First-principles data

Crystal; Space group; Method; Remark; Theoretical smallest direct band-gap energy E_g,dir [eV]
BaMgSn₂Se₆; C2/c; r2SCAN+rVV10; -; 1.38
LiPbNdIrO₆; P2₁; HSE06 hybrid DFT; 4f levels left out; 1.40
Fe₁₁V₈O₃₀; P-1; r2SCAN+U; -; 0.51
GeSb2O7; P-4m2; r2SCAN+rVV10; -; 0.54